DFT results

r2SCAN run on Sr2HfO4 (Pbam), (011) surface finished: surface energy per unit area = 1.03 J/m²
r2SCAN run on Hg2Ta2O7(110) surface (Fd-3m, cubic) (remark: may be polar) finished: surface energy per unit area = 1.28 J/m²
r2SCAN run on Sc3Se4(100) surface (Pm-3m, cubic) finished: surface energy per unit area = 0.50 J/m²
r2SCAN run on LaBeSi(11-24) surface (P63/mmc, hexagonal) finished: surface energy per unit area = 1.32 J/m²